DFT results

Calculations on trigonal Ti5As6 (space group P-31m) (compare: mixture) with BEEF-vdW against the same mixture yield a ΔE vs. competing-phase mixture (BEEF-vdW) of 50 meV per atom.

Calculations on KGeF3 (space group R-3m) with r2SCAN+rVV10 yield a magnetization M of 0.00 Bohr magnetons per atom.

Calculations on Mn2Pd5Ge (space group P4/mmm) with DFT (PBE) yield an average volume per atom of 15.0 Å^3/atom.

With r2SCAN meta-GGA, we obtain for orthorhombic Na2CoO3 (space group Cmc21) a max. AM spin splitting of 0.11 eV, an average altermagnetic spin splitting of 0.024 eV and an energy gain of the most stable altermagnetic configuration over the lowest non-altermagnetic one of 0.5 meV per magnetic atom.

Calculations on triclinic MnVO3F3 (space group P1) with DFT (PBEsol) yield an average volume per atom of 11.2 Å^3/atom.

With HSEsol, we obtain for trigonal Rb2CuRhCl6 (space group P-3m1) an average volume per atom of 24.9 Å^3/atom.

With HSE06 hybrid DFT, we obtain for rhombohedral La2SCl2 (space group R-3m) a computed E_gap of 0.00 eV.

With r2SCAN meta-GGA, we obtain for monoclinic Na2SnTeO6 (space group P21/c) a crystal density of 5.65 g/cm^3, a formation energy with respect to competing phases of 43 meV per atom and an E_coh of 4.11 eV per atom.

Calculations on monoclinic BaSm3Fe4O11 (space group Pm) with HSE06 hybrid DFT yield a crystal density of 6.95 g/cm^3 and a formation energy with respect to competing phases of 85 meV per atom.

Calculations on natroxalate (sodium oxalate) with HSE06 hybrid DFT yield a computed E_gap of 5.19 eV.

Calculations on α-BaAl2Ge2 with r2SCAN meta-GGA yield a computed E_gap of 0.00 eV.

Calculations on orthorhombic NpOsB4 (space group Pbam) with r2SCAN meta-GGA (remark: the magnetic order is undecided) yield a largest atom-resolved magnetic moment of 3.00 μB, a volume magnetization μ0M of 0.00 T, a magnitude of the spin polarisation P at the Fermi energy of 0.0 % and a FM stabilisation energy against the most favourable competing order of -5 meV per magnetic atom.

With DFT (PBE), we obtain for hexagonal gadolinium hydroxide (space group P63/m) an enthalpy of formation of -1.91 eV per atom.

With HSE06 hybrid DFT, we obtain for rhombohedral AlMoO3 (space group R-3) a computed direct band gap of 3.00 eV and a crystal density of 5.81 g/cm^3.

Calculations on monoclinic SrNp2O6 (space group C2/c) with r2SCAN meta-GGA yield a largest atom-resolved magnetic moment of 1.78 μB.

With DFT (PBE), we obtain for rhombohedral CaMgNi3Si (space group R3m) an enthalpy of formation of -0.41 eV per atom.